bare Ru(0001), surface Ru atom (bonded to 9 Ru, and to Cl of the adsorbate; level with the adsorbate-free surface's top heavy atom; one of 6 alike) beside intact adsorbed TiCl4, coverage 0.99 per nm²; r²SCAN+rVV10; smallest bonded Ru–Ru distance 2.57 Å; d_max(Ru–Ru) 2.73 Å; Ru(surface)-Cl(adsorbate) bond distance 2.58 Å